DFT results

compound	space group	case	theory	remark	result
antipolar Pbca phase of ZrO2 with Ge and Sn substituted on 3.12% and 3.12% of the cation sites, respectively	-	stress-free, one quasi-random Zr30GeSnO64 cell	PBEsol	not checked against measurements	smallest pseudocubic lattice constant 5.018 Å; intermediate pseudocubic lattice parameter 5.064 Å; maximum pseudocubic lattice parameter 5.233 Å
tetragonal (P42/nmc) HfO2 with Sc on 12.5% of the cation sites and Mo on 6.25% of the cation sites	-	stress-free, one quasi-random Hf26Sc4Mo2O64 cell	PBEsol	the same calculation in r2SCAN+rVV10 missed its lab check; the tetragonal cell is distorted, and is tetragonal only on average	energy relative to the polar orthorhombic Pca2_1 phase 23.7 meV per formula unit
Al(CH3)3 adsorbed on the CH3CH(CH3)O-precovered Al-terminated Al3Ti(110) surface (3.6 CH3CH(CH3)O/nm²)	-	1.4 nm² cell	RPBE//rev-vdW-DF2	a rough estimate, and no saddle	energy for the molecule to squeeze through the adlayer, with the gas-phase molecule as zero 2.33 eV
amorphous In-Ga-Zn-O (In:Ga:Zn = 3:1:1)	-	O atom (bonded to 1 In, 1 Ga and 2 Zn; to 1 In, 1 Ga and 1 Zn without the defect; 2.25 Å from the defect) at an O vacancy holding one H (charge -1; as H on metal; the missing O was bonded to 2 In, 1 Ga and 1 Zn; nearest metals Zn at 2.0 Å, Ga at 2.1 Å, In at 2.3 Å, In at 2.5 Å and In at 3.2 Å)	r²SCAN	not checked against measurements; a learned potential made the glass; it may ionize in a larger cell; metals trap two of the electrons, and in HSE06 such forms are almost never as stable as charge +1; without the cell's charged background, about 0.2 eV higher per unit of positive charge; with the core hole its sign may differ	initial-state oxygen 1s core-electron binding energy minus its mean value in the film without defects -0.14 eV; initial-state chemical shift of the O 1s XPS binding energy from the same atom's defect-free value 0.03 eV
Si_Al at an interfacial Al dangling bond with three N back-bonds in Si3N4 on the polar faces of Al0.25Ga0.75N	-	0.7 Å into the Al0.25Ga0.75N from interface 1, the metal face, (0001), of Al0.25Ga0.75N against Si3N4	TASK	one site in one model; the defect moves or rebonds away from this site; the same calculation in HSE06 missed its lab check	(+2/+1) charge transition level above the VBM of Al0.25Ga0.75N 1.76 eV
4H-SiC:Tl (P63mc, [Tl] = 3.0×10²¹ cm⁻³, 6.25% of C sites)	-	periodic array of neutral dopants, site beside 4 Si (hexagonal), at the undoped r2SCAN lattice, site symmetry 3m, no spin-orbit coupling	r²SCAN	not checked against measurements; the structure may be peculiar to so small a cell; another form is close in energy, and other methods may prefer it	theoretical mean energy of the third-lowest impurity band in the gap (above the valence band edge) 2.54 eV; theoretical bottom of the third-lowest impurity band in the gap (above the valence band edge) 2.07 eV; theoretical top of the third-lowest impurity band in the gap (above the valence band edge) 3.24 eV; filling of the third-lowest impurity band in the gap 50 %; share on Tl of the third-lowest impurity band in the gap 29 %; share on Tl's neighbors of the third-lowest impurity band in the gap 25 %
rutile SnO2	-	Sb_{Sn}–In_{Sn} center, charge +1, spin 1/2, about Cs symmetry, nucleus: Sn with 6 O at 2.04 to 2.12 Å, 4.88 Å from the atom with the most spin, mean of 2 alike	HSE06	the isotropic part lacks core polarization	¹¹⁹Sn isotropic hyperfine parameter 12.6 MHz; axial component b of the tin-119 hyperfine tensor (A∥ = A_iso + 2b) -0.66 MHz
an O vacancy with added N near the interface of amorphous SiO2 on amorphous InGaZnO4	-	3.1 Å into the amorphous InGaZnO4 from interface 2	TASK	one site in one model; a metastable level in HSE06; the glass itself may hold the carrier; the passivant doesn't stay bonded at the defect; the defect moves or rebonds away from this site; includes a wider rearrangement of the stack; an unsure charge correction; its depth differs with its charge; the same calculation in HSE06 missed its lab check	E(+5/+4) − EV, with EV of amorphous InGaZnO4 1.71 eV
a 5-layer stack of InSe in AbbA CaaC AbbA BccB CaaC stacking	-	sites lettered from the bottom, anions in capitals	LDA	not checked against measurements	perpendicular separation of neighbouring atomic planes across the gap between layers 1 and 2 from the bottom 2.871 Å; perpendicular separation of neighbouring atomic planes across the gap between layers 2 and 3 from the bottom 2.871 Å; perpendicular separation of neighbouring atomic planes across the gap between layers 3 and 4 from the bottom 2.870 Å; perpendicular separation of neighbouring atomic planes across the gap between layers 4 and 5 from the bottom 2.869 Å
polar orthorhombic (Pca21) ZrO2 with La on 6.25% of the cation sites and Nb on 6.25% of the cation sites	-	(001) film at +2% biaxial strain, one quasi-random Zr28La2Nb2O64 cell, lowest unconstrained path found for polarization reversal in 32 formula units	HSE06 on r2SCAN+rVV10 geometries	-	theoretical band gap (at the transition state) 4.91 eV
initially bare monoclinic HfO2(-111), then modified (O replaced by 2 Cl: 3.1 per nm²)	-	recoil ejection of HfCl from the surface, kick along the outward normal to the group HfCl as a whole with ligands that it shared with its neighbours, which has 4 Hf-O, 1 Hf-Cl and 1 Cl-Hf bonds to the surface and whose Hf lies 2.33 Å below the highest atom, 1.31 nm² cell at 0 K	PBEsol on r2SCAN geometries	not checked against measurements	energy cost of removing a neutral HfCl group with both fragment and surface held rigid 19.75 eV
α-quartz SiO2	-	Li_{i}–S_{O} center, net spin 0 μB at charge +1 and 1 μB at charge 0	DD-r2SCAN	one charge is never the lowest (negative U); the pair isn't bound at some charges; one vibration describes it poorly; such values missed their lab check	HR factor, q = +1, starting at the q = 0 geometry 97; accepting-mode phonon energy ħΩ for charge state +1, along the +1/0 configuration coordinate 50 meV; accepting-mode phonon energy ħΩ for charge state 0, along the +1/0 configuration coordinate 36 meV; PL FWHM (0 K, hole capture, initial charge 0) 0.65 eV
ScAl	No. 221	niobium diffusion via vacancies, on Al's site, paired with a vacancy of Al, rich limits set by the pure elements or spontaneous vacancies, ignoring other compounds	RPBE on r2SCAN geometries	the same calculation in r2SCAN missed its lab check; the whole cell distorts, so it may depend on the cell's size; an upper bound; diffusion in real samples may be far faster	activation energy of diffusion with equilibrium vacancies, Sc-rich 3.08 eV; activation energy of diffusion with equilibrium vacancies, Al-rich 3.95 eV
adsorbate-free Ru(0001)	-	surface Ru atom (bonded to 9 Ru, and to 2 C of the adsorbate; 0.1 Å above the adsorbate-free surface's top heavy atom) beside intact adsorbed Pt(MeCp)Me3, coverage 0.99 per nm²	RPBE ΔSCF on r2SCAN+rVV10 geometries	its lab check passed, but had no case like this; partly dissociated, with a bond stretched by over 18%; at best metastable, as a reacted form is lower	binding energy of the Ru 3d5/2 photoemission line (zero at the Fermi level, calibrated using one measured line) 279.77 eV; Ru 3d5/2 core-level shift with respect to the substrate line -0.23 eV
diamond (C)	-	Sn_{C}–O_{C} center, charge -1, C1 symmetry, local vibrational mode: the only one, mainly a stretch of C-O	RPBE at r2SCAN's lattice	-	harmonic wavenumber 1478 cm⁻¹
wurtzite ZnO	P63mc	vanadium (V, which isn't a vacancy) on Zn's site, charge +1, spin 1, about C3v symmetry, nucleus: Zn with 4 O at 1.96 to 2.02 Å, 3.26 Å from the atom with the most spin, mean of 3 alike	DD-PBE0 on HSE06 geometries	-	⁶⁷Zn quadrupolar coupling constant CQ 9.57 MHz; N↑ − N↓ in the atom's Voronoi cell 0.002 electrons
[Ti(H2PO4)(H2O)5]2+ (solvent: water)	-	octahedral, doublet, ligand bound by 1 phosphoryl O, protonated at phosphoryl O ×2; ligand, in any protonation state: phosphate	B3LYP-D4/C-PCM with no outer waters	-	highest normal-mode frequency (harmonic) 3809 cm⁻¹
the sublimation Zn2(C6H19N4Si)2(hmds)2(s) → Zn2(C6H19N4Si)2(hmds)2(g) (C6H19N4Si has SMILES CN(C)[Si]([NH-])(N(C)C)N(C)C)	-	molecular crystal, space group P21/c, 2 formula units per primitive cell	PBE0-D4//rev-vdW-DF2	the same calculation in rev-vdW-DF2 missed its lab check on differences between like compounds	electronic sublimation energy (no vibrational corrections) 159.3 kJ mol⁻¹; enthalpy of sublimation at 298 K, estimated as the static sublimation energy minus 2RT 154.3 kJ mol⁻¹; D4 dispersion correction to the static sublimation energy 200.2 kJ mol⁻¹
In-As bond breaking by acid hydrolysis (H3O⁺, aqueous) in the In(OH)2(H2O)-AsH2 cluster model of InAs	-	no further explicit waters, etchant at 1 mol/L, hydrolysis	ωB97M-V/C-PCM//B3LYP-D4	this method missed its lab check; includes the metal's uptake of water; the metal may hold too few waters; with so few waters the separated reactants lie too high, so the etchant seems too reactive	free energy of the pre-reaction complex with respect to the isolated reactants at 25 °C -121.1 kJ mol⁻¹; ΔG_TS1 relative to infinitely separated reactants (transfer of 2 H), 25 °C 23.5 kJ mol⁻¹; G(intermediate) − G(separated reactants) at 25 °C (bond intact, no new metal-bound group other than water) -44.6 kJ mol⁻¹; ΔG(isolated reactants → transition state 2) for cleavage of the In–As bond at 25 °C -2.8 kJ mol⁻¹; product-complex free energy at 25 °C, referenced to the free reactants -5.6 kJ mol⁻¹
Ir(111) with a quarter monolayer of O adsorbed at fcc hollows in a (2×2) pattern	-	Cl atom (in Cl4Nb; bonded to Nb, and to Ir of the surface; Cl-Nb 2.82 Å, Cl-surface Ir 2.41 Å) of reacted NbCl5 (split into Cl4Nb (on Ir and O) and Cl (on Ir)), coverage 0.98 per nm²	PBEsol ΔSCF on r2SCAN+rVV10 geometries	not checked against measurements; other products may be lower	ΔEB(Cl 2p3/2) + Φ(adsorbate-free surface), relative to the average over 5 Cl bonded to Nb in gaseous NbCl5 -2.49 eV
amorphous oxide of In and Ga in the atomic ratio 1:2	-	H atom (neighbours Ga at 1.56 Å (which has 4 O); nearest O at 2.42 and 2.55 Å) at interstitial H (charge -1; as H on metal; nearest metals Ga at 1.6 Å, In at 2.5 Å, Ga at 2.7 Å, Ga at 2.8 Å and In at 3.5 Å)	HSE06 on r2SCAN geometries	such values missed their lab check, which had only other elements; a learned potential made the glass; usually not the lowest form at this charge; includes a lasting rearrangement of the glass	C_Q(²H) 0.083 MHz; asymmetry parameter of the nuclear quadrupole interaction 0.07
initially bare cubic TaN(100), then modified (added O: 10.4 per nm²)	-	recoil ejection of O from the surface, kick along the outward normal to the O atom, which has 2 O-Ta bonds to the surface and is outermost, 0.77 nm² cell at 0 K	RPBE on r2SCAN geometries	not checked against measurements	ΔE for removal of neutral O to infinity (all atoms frozen) 8.25 eV
RhCl(CO)2 adsorbed on Rh(211) precovered with 5.6 Cl per nm²	-	1.07 nm² cell	r2SCAN+rVV10//rev-vdW-DF2	the same calculation in rev-vdW-DF2 missed its lab check on clean surfaces; the layer rearranges into a higher form than its reference, and a lower one may exist; an adsorbed state may be short-lived; it may split as it lands; the slab's lower magnetic state isn't used	change in adsorption energy relative to the clean surface (positive = weaker binding) 1.25 eV
rutile GeO2	-	Cu_{Ge} defect, charge -2, spin 1/2, about C2h symmetry, nucleus: Cu with 6 O at 1.95 to 2.05 Å, part of the defect and with the most spin	r2SCAN on HSE06 geometries	transition-metal guests' couplings missed their lab check; the orbital term is left out, and may be large	dipolar ⁶³Cu hyperfine coupling A_dip (A∥ = A_iso + 2A_dip) 254 MHz